Computed values

1. CuCl$_2$ bulk phase [C2/m], etch reaction CuCl2(s) + C2H6(g) → CuCl(C2H5)(g) + HCl(g): RPBE//r2SCAN+rVV10 (remark: only r2SCAN+rVV10 has a lab check's verdict) ΔE$_{overall}$ per atom removed 1.86 eV
2. bare bixbyite-type In$_2$O$_3$(111), reaction In* + 3 HCl(g) + 2 PMe3(g) → In vacancy holding 3 H + InCl3(PMe3)2(g) at a top In atom (originally bonded to 5 O), 1.78 nm² surface cell: RPBE//r2SCAN+rVV10 (remark: not checked against measurements) ΔE$_{overall}$ per atom removed -3.10 eV
3. ScF3(100) at its sixfold site, reaction Sc* + 3 F* + 3 HCl(g) → Sc vacancy + ScCl3(g) + 3 HF(g) at a top Sc atom (originally bonded to 6 F), 1.62 nm² cell: RPBE//r2SCAN+rVV10 (remark: r2SCAN+rVV10 missed its lab check on which materials etch; includes a rearrangement of the surface; the vacancy's form may be peculiar to r2SCAN+rVV10) ΔE$_{overall}$ per atom removed 4.70 eV
4. unpassivated MgO(100) surface, reaction Mg* + 2 HCl(g) + PMe3(g) → Mg vacancy holding 2 H + MgCl2(PMe3)(g) at a top Mg atom (originally bonded to 5 O), 1.41 nm² surface cell: ωB97M-V//r2SCAN+rVV10 (remark: not checked against measurements) ΔE$_{overall}$ per atom removed -0.01 eV
5. β-ZrF4(100), reaction Zr* + 4 F* + pyridine(g) → Zr vacancy + ZrF4(py)(g) (py = pyridine) at a top Zr atom (originally bonded to 6 F), 1.54 nm² cell: rev-vdW-DF2//r2SCAN+rVV10 (remark: not checked against measurements) ΔE$_{overall}$ per atom removed 1.56 eV
6. (100) face of β-ZrF$_4$, reaction Zr* + 4 F* + 4 Al(CH3)3(g) → Zr vacancy + Zr(CH3)4(g) + 4 AlF(CH3)2(g) at a top Zr atom (originally bonded to 6 F), 1.54 nm² surface cell: r2SCAN+rVV10 (remark: this method missed its lab check on which materials etch) ΔE$_{overall}$ per atom removed 4.78 eV
7. chlorinated m-HfO$_2$($\bar{1}$11) with 9.2 Cl/nm², reaction Hf* + 4 Cl* + 2 PEt3(g) → Hf vacancy + HfCl4(PEt3)2(g) at a top Hf atom (originally bonded to 4 O and 3 Cl), 1.31 nm² surface cell: ωB97M-V//r2SCAN+rVV10 (remark: not checked against measurements; includes the strain of a crowded layer; may include a rearrangement of the surface) ΔE$_{overall}$ per atom removed -0.41 eV
8. bulk Sc2O3 [Ia-3], etch reaction 1/2 Sc2O3(s) + 3 HCOOH(g) → Sc(HCOO)3(g) + 1.5 H2O(g): RPBE//r2SCAN+rVV10 (remark: only r2SCAN+rVV10 has a lab check's verdict) ΔE$_{overall}$ per atom removed 0.19 eV
9. MgCl$_2$(10$\bar{1}$4), reaction Mg* + 2 Cl* + CH4(g) → Mg vacancy + MgCl(CH3)(g) + HCl(g) at a top Mg atom (originally bonded to 5 Cl), 1.56 nm² surface cell: ωB97M-V//r2SCAN+rVV10 (remark: r2SCAN+rVV10 missed its lab check on which materials etch) ΔE$_{overall}$ per atom removed 5.56 eV
10. GaF3(01-12) with one added GaF3 unit, reaction Ga* + 3 F* + 3 SiCl4(g) → GaCl3(g) + 3 SiFCl3(g) at the added Ga atom (originally bonded to 6 F), 2.01 nm² cell: ωB97M-V//r2SCAN+rVV10 (remark: r2SCAN+rVV10 missed its lab check on which materials etch) ΔE$_{overall}$ per atom removed 0.05 eV
11. LaF3(0001), reaction La* + 3 F* + 2 NH3(g) → La vacancy + LaF3(NH3)2(g) at a top La atom (originally bonded to 9 F), 1.33 nm² cell: RPBE//r2SCAN+rVV10 (remark: not checked against measurements) ΔE$_{overall}$ per atom removed 1.72 eV
12. Ru(0001) (one adatom), reaction Ru* + 5 CO(g) → Ru(CO)5(g) at the added Ru atom (originally bonded to 3 Ru), 1.57 nm² surface cell: RPBE//r2SCAN+rVV10 (remark: not checked against measurements; its electronic state is in doubt) ΔE$_{overall}$ per atom removed -4.77 eV
13. fluorinated α-Al$_2$O$_3$(0001) with 15.3 F/nm², reaction Al* + 3 F* + 3 H2O(g) → Al vacancy + Al(OH)3(g) + 3 HF(g) at a top Al atom (originally bonded to 3 O and 3 F), 1.37 nm² surface cell: HSE06-D3(BJ)//r2SCAN+rVV10 (remark: r2SCAN+rVV10 missed its lab check on which materials etch) ΔE$_{overall}$ per atom removed 5.98 eV
14. ZnCl$_2$(100) (δ polymorph), reaction Zn* + 2 Cl* + TMEDA(g) → Zn vacancy + ZnCl2(TMEDA)(g) (TMEDA = tetramethylethylenediamine) at a top Zn atom (originally bonded to 4 Cl), 1.82 nm² surface cell: rev-vdW-DF2//r2SCAN+rVV10 (remark: not checked against measurements) ΔE$_{overall}$ per atom removed 0.54 eV
15. surface-fluorinated monoclinic ZrO$_2$($\bar{1}$11) (F coverage: 18.0 atoms/nm²), reaction Zr* + 4 F* + 3 Ga(NMe2)3(g) → Zr vacancy + ZrF(NMe2)3(g) + 3 GaF(NMe2)2(g) at a top Zr atom (originally bonded to already come out onto the surface, 6.4 Å from its site, and has 6 F), reconstructed surface, 1.33 nm² cell: ωB97M-V//r2SCAN+rVV10 (remark: r2SCAN+rVV10 missed its lab check on which materials etch; the surface has many rebuilt forms, and lower ones may exist; the surface is metastable, as it has a lower form) ΔE$_{overall}$ per atom removed 4.02 eV
16. amorphous HfF$_4$ model, reaction Hf* + 4 F* + H2(g) → Hf vacancy + HfHF3(g) + HF(g) at a top Hf atom (originally bonded to 6 F), 1.39 nm² surface cell: rev-vdW-DF2//r2SCAN+rVV10 (remark: r2SCAN+rVV10 missed its lab check on which materials etch; one site of one small amorphous model) ΔE$_{overall}$ per atom removed 4.31 eV
17. unpassivated NiO(100) surface, reaction Ni* + 2 Hhfac(g) → Ni vacancy holding 2 H + Ni(hfac)2(g) at a top Ni atom (originally bonded to 5 O), 1.38 nm² surface cell: ωB97M-V//r2SCAN+rVV10 (remark: r2SCAN+rVV10 missed its lab check on which materials etch; a structure isn't fully relaxed; another spin state is close in energy) ΔE$_{overall}$ per atom removed 0.21 eV
18. NiCl$_2$ bulk phase [R-3m], etch reaction NiCl2(s) + CNCH3(g) → NiCl2(CNCH3)(g): HSE06-D3(BJ)//r2SCAN+rVV10 (remark: only r2SCAN+rVV10 has a lab check's verdict; another spin state is close in energy) ΔE$_{overall}$ per atom removed 1.32 eV
19. F-terminated β-Ga$_2$O$_3$(010) (11.6 F/nm²), reaction Ga* + 3 F* + 2 pyridine(g) → Ga vacancy + GaF3(py)2(g) (py = pyridine) at a top Ga atom (originally bonded to 3 F and 2 O), 1.37 nm² surface cell: RPBE//r2SCAN+rVV10 (remark: not checked against measurements; the surface is metastable, as it has a lower form) ΔE$_{overall}$ per atom removed 0.48 eV
20. LaCl$_3$ bulk phase [P63/m], etch reaction LaCl3(s) + 3 H2(g) → LaH3(g) + 3 HCl(g): RPBE//r2SCAN+rVV10 (remark: only r2SCAN+rVV10 has a lab check's verdict) ΔE$_{overall}$ per atom removed 8.54 eV
21. ZnO bulk phase [P63mc], etch reaction ZnO(s) + 2 HCl(g) + CO(g) → ZnCl2(CO)(g) + H2O(g): r2SCAN+rVV10 ΔE$_{overall}$ per atom removed -0.09 eV
22. LiF(100), reaction Li* + F* + Sn(acac)2(g) → Li vacancy + Li(acac)(g) + SnF(acac)(g) at a top Li atom (originally bonded to 5 F), 1.18 nm² surface cell: rev-vdW-DF2//r2SCAN+rVV10 (remark: r2SCAN+rVV10 missed its lab check on which materials etch) ΔE$_{overall}$ per atom removed 2.90 eV
23. InF$_3$ bulk phase [R-3c], etch reaction InF3(s) + HBr(g) → InF2Br(g) + HF(g): HSE06-D3(BJ)//r2SCAN+rVV10 (remark: only r2SCAN+rVV10 has a lab check's verdict) ΔE$_{overall}$ per atom removed 2.35 eV
24. YF$_3$ bulk phase [Pnma], etch reaction YF3(s) + 2 HNMe2(g) → YF(NMe2)2(g) + 2 HF(g): r2SCAN+rVV10 ΔE$_{overall}$ per atom removed 7.67 eV
25. SrF$_2$ bulk phase [Fm-3m], etch reaction SrF2(s) + 2 Hacac(g) → Sr(acac)2(g) + 2 HF(g): RPBE//r2SCAN+rVV10 (remark: only r2SCAN+rVV10 has a lab check's verdict) ΔE$_{overall}$ per atom removed 2.58 eV
26. CoCl$_2$(10$\bar{1}$4), reaction Co* + 2 Cl* + NH3(g) → Co vacancy + CoCl2(NH3)(g) at a top Co atom (originally bonded to 5 Cl), 1.49 nm² surface cell: rev-vdW-DF2//r2SCAN+rVV10 (remark: not checked against measurements) ΔE$_{overall}$ per atom removed 0.99 eV
27. bulk FeCl2 [C2/m], etch reaction FeCl2(s) + PMe3(g) → FeCl2(PMe3)(g): HSE06-D3(BJ)//r2SCAN+rVV10 (remark: only r2SCAN+rVV10 has a lab check's verdict) ΔE$_{overall}$ per atom removed 0.84 eV
28. Cu$_2$O bulk phase [Pn-3m], etch reaction 1/2 Cu2O(s) + Hacnac(g) → Cu(acnac)(g) + 0.5 H2O(g) (acnac = 4-iminopent-2-en-2-olate): RPBE//r2SCAN+rVV10 (remark: only r2SCAN+rVV10 has a lab check's verdict) ΔE$_{overall}$ per atom removed 1.14 eV
29. ZnF$_2$(110) surface with one added formula unit of ZnF$_2$, reaction Zn* + 2 F* + 2 Sn(acac)2(g) → Zn(acac)2(g) + 2 SnF(acac)(g) at the added Zn atom (originally bonded to 5 F), 1.65 nm² surface cell: r2SCAN+rVV10 (remark: this method missed its lab check on which materials etch) ΔE$_{overall}$ per atom removed 1.00 eV
30. CuO bulk phase [P21/c], etch reaction CuO(s) + 2 HCOOH(g) → Cu(HCOO)2(g) + H2O(g): rev-vdW-DF2//r2SCAN+rVV10 (remark: only r2SCAN+rVV10 has a lab check's verdict; r2SCAN+rVV10 distorts this crystal's cell) ΔE$_{overall}$ per atom removed 0.71 eV
31. (11$\bar{2}$0)-oriented α-AlF$_3$, reaction Al* + 3 F* + HCl(g) → Al vacancy + AlF2Cl(g) + HF(g) at a top Al atom (originally bonded to 5 F), 1.39 nm² surface cell: r2SCAN+rVV10 (remark: this method missed its lab check on which materials etch) ΔE$_{overall}$ per atom removed 4.49 eV
32. surface-fluorinated monoclinic ZrO$_2$($\bar{1}$11) (F coverage: 18.0 atoms/nm²), reaction Zr* + 4 F* + pyridine(g) → Zr vacancy + ZrF4(py)(g) (py = pyridine) at a top Zr atom (originally bonded to already come out onto the surface, 6.4 Å from its site, and has 6 F), reconstructed surface, 1.33 nm² cell: RPBE//r2SCAN+rVV10 (remark: not checked against measurements; the surface has many rebuilt forms, and lower ones may exist; the surface is metastable, as it has a lower form) ΔE$_{overall}$ per atom removed 0.26 eV